Simulation summary

r²SCAN gives EuGe2-type CaSi2 (P-3m1) a DOS at the Fermi level of 0.16 per eV per atom.

r²SCAN predicts that SrCa4Ir (Immm) has a DOS at the Fermi level of 0.77 per eV per atom.